Calculated properties

Neutral antisite niobium on the titanium sublattice (NbTi) in Ba₃NbO₉Ti₂ (P3̄m1, No. 164) (30-atom simulation cell) was studied in r2SCAN, where its density of states within about 0.4 eV of the Fermi energy equals 0.223 states/eV per atom.